DFT results

| crystal | case | functional | remark | O 1s final-state shift vs. the substrate line [eV] |
|---|---|---|---|---|
| hydroxylated wurtzite ZnO(0001), with 5.6 bridging OH per nm² | O atom (bonded to C, and to Zn of the surface) of intact adsorbed acetic acid, coverage 0.92 per nm² | r²SCAN ΔSCF on r²SCAN+rVV10 geometries | the slab has an unscreened polarization field; at best metastable, as a reacted form is lower; a bond of the surface opens | 1.17 |